According to transition-state theory on r²SCAN+rVV10, HfCl4 adsorbed on a full inhibitor layer of pinacolborane (bound by HBpin + H* → BC6H12O2* + H2; 3.3 per nm²) on amorphous HfO2 surface with an OH density of 6.7 nm⁻² (1.19 nm² cell, gas at 10 Pa) (remark: not checked against measurements; one patch of a glass that a learned potential made; with estimated vibrations) has a log10 of the equilibrium site occupancy (fraction of sites) by the intact molecule at 250 °C, neglecting reactions of -9.3.